Calculated properties

formula; space group; functional; superconducting temperature at other mu star (0.10) [K]; superconducting temperature at other mu star (0.16) [K]
Au; Fm-3m; PBEsol + spin-orbit coupling; 0.00; 0.00